Formula; Symmetry; Theory; Energy relative to the Fddd structure [meV/atom]
tetragonal titanium disilicide (TiSi2); I4/mmm; PET-MAD-S 1.6 (machine-learned potential); 192.2